Computed values

Crystal	Case	Theory	Remark	VBM weight on layer 6 from the bottom [%]	Energy of the conduction band bottom at K with the top-side vacuum level set to zero [eV]	Share of the CBM partial charge density in layer 1 from the bottom [%]	Share of the CBM partial charge density in layer 2 from the bottom [%]	Share of the CBM partial charge density in layer 3 from the bottom [%]	Share of the CBM partial charge density in layer 4 from the bottom [%]
6-layer WS2 in AbA BcB AbA CaC AbA BcB stacking	stacking sequence read from the bottom up, capital letters denote anions	HSE06 on r2SCAN+rVV10 geometries	not checked against measurements	3	-3.899	0.00	0.00	0.00	100